1. Hf3CoPt2Ge3 in Amm2: SevenNet-l3i5 (machine-learned potential) incompressibility 173 GPa
2. Mg<sub>2</sub>Zn<sub>3</sub>Se<sub>2</sub>Te<sub>3</sub> in Cm, aluminum replacing zinc (site 1 of 3), 1 in 9: HSE06 theoretical maximum bandgap in the neighbourhood of the Fermi energy 1.695 eV, theoretical ε(lowest unoccupied) − ε(highest occupied) 0.000 eV
3. Ba2ScO4 in I4/mmm, (001) surface, 19.8 Å film: PBEsol density of states N(E) averaged over approximately E<sub>F</sub> ± 0.2 eV 1.146 states/eV per atom
4. MgAu<sub>2</sub>Ga in P6<sub>3</sub>/mmc: r²SCAN density of states N(E) averaged over approximately E<sub>F</sub> ± 0.2 eV 0.206 states/eV per atom